Formula & Case & Functional & Remark & Leading-edge position of the O K-edge XAS at σ_abs = 0.25 Mb [eV] & Centre of gravity of the oxygen K-edge X-ray absorption spectrum over 528–548 eV [eV] & Position of the only O K-edge absorption peak [eV] \\
\hline
Ga-Zn-O in the amorphous phase (Ga:Zn at. ratio 1:1) & O atom (neighbours Ga at 1.82 Å (which has 4 O), Ga at 1.90 Å (3 O), Zn at 1.96 Å (4 O); 3.5 Å from the defect) at an O vacancy (charge 0; the missing O was bonded to 3 Ga; nearest metals Ga at 1.5 Å, Ga at 1.9 Å, Ga at 2.1 Å, Zn at 3.2 Å and Zn at 3.6 Å), broadened by 1 eV, energy scale aligned to the experimental peak of ZnO & r2SCAN with a full core hole & such values missed their lab check; a learned potential made the glass; includes a lasting rearrangement of the glass & 532.32 & 538.67 & 537.3 \\